Computed values

Task: estimate the PBEsol on r2SCAN+rVV10 geometries result for an isolated slab with 6 metal-atom layers built from bulk antipolar Pbca HfO2 in the (100) orientation (atomic oxygen chemisorbed as peroxide, 2 per side in each 26 Å² surface cell, axes of the 10.0 × 5.2 × 5.0 Å cell) (remark: not checked against measurements; the bare film is only metastable).
Answer: ΔE per O added as peroxide (from bare film + O2, ΔE < 0 favourable) 0.055 eV